Simulation summary

We ran TASK on r²SCAN geometries on heavily N-doped Si3Ge (P-4m2) with 0.521% substitution on the Si sublattice (1.9×10²⁰ cm⁻³) (ordered alloy, neutral dopant array, 4 Si nearest neighbours, unrelaxed cell (undoped r2SCAN lattice), site symmetry m, SOC off) (remark: not checked against measurements; other states lie between the host-like edges) and found that its calculated lowest unoccupied minus highest occupied band energy in the doped supercell over the k-point set is 0.715 eV.

When In2O3 in the Ia-3 structure with 3.12% substitution of In by Mo (9.5×10²⁰ cm⁻³) (periodically repeated neutral dopants, site with 6 O neighbors and point symmetry -3, r2SCAN lattice constants of the pristine host, no SOC) is calculated with HSE06 on r²SCAN geometries (remark: not checked against measurements; another form is close in energy, and other methods may prefer it; other states lie between the host-like edges), the calculated lowest unoccupied minus highest occupied band energy in the doped supercell over the k-point set is 0.238 eV.

We ran TASK on r²SCAN+rVV10 geometries on 2H-MoS2 (P63/mmc) with Ti on 2% of the Mo sites (3.7×10²⁰ cm⁻³) (bulk layered crystal, periodic array of neutral dopants, at the undoped r2SCAN+rVV10 lattice, no spin-orbit coupling) (remark: not checked against measurements; its carriers just fill a band of the ordered array, and might be free in a random alloy) and found that its calculated lowest unoccupied minus highest occupied band energy in the doped supercell over the k-point set is 0.196 eV.

When the Fd-3m silicon host with selenium impurities at 3.12% occupancy of the Si site (1.5×10²¹ cm⁻³) (periodic dopants in charge state q = 0, undoped lattice parameters from r2SCAN, w/o SOC) is calculated with r2SCAN meta-GGA (remark: not checked against measurements; a negative gap means that bands overlap; its carriers are neither clearly free nor bound), the calculated lowest unoccupied minus highest occupied band energy in the doped supercell over the k-point set is -0.110 eV.

When N-doped 2H-MoTe2 (P63/mmc) with 1% of Te sites substituted (2.6×10²⁰ cm⁻³) (bulk layered host at its undoped r2SCAN+rVV10 lattice constants, regularly spaced neutral dopants, without spin-orbit effects) is calculated with TASK on r²SCAN+rVV10 geometries (remark: not checked against measurements; its carriers are neither clearly free nor bound), the calculated lowest unoccupied minus highest occupied band energy in the doped supercell over the k-point set is 0.184 eV.